First-principles data

| crystal | system | theory | remark | calculated thin-slab energy gap before the reaction step, taking surface states into account [eV] | highest occupied level of the slab relative to the vacuum level before reaction [eV] | LUMO level of the slab before the etch step (E_vac = 0) [eV] | calculated Eg of the thin slab at the TS, surface states included [eV] | calculated gap between the highest occupied and lowest unoccupied levels of the thin slab with adsorbed products, including surface states [eV] |
|---|---|---|---|---|---|---|---|---|
| (2×1) Ge(100) with one hydrogen atom chemisorbed on each atom of the surface dimers | etch step (*Ge)2(*GeH)GeH + HF(g) → (*Ge)(*GeH)GeHF + *GeH (HF breaking the Ge-Ge back bond), 1.28 nm² cell | HSE06-D3(BJ)//r²SCAN+rVV10 | its k-points omit Γ, so the gap may be too wide | 1.75 | -5.11 | -3.36 | 1.59 | 1.77 |